Computed values

Crystal	Symmetry	System	Method	ΔE_H2O* (BEEF-vdW) [eV]	ΔE_NH3* (BEEF-vdW) [eV]	ΔΔE_ads(H2O − NH3) calculated with BEEF-vdW [eV]
V4W5Mo2	C2/m	(100) surface plane, slab: large	BEEF-vdW, on RPBE's structures	-0.77	-0.91	0.144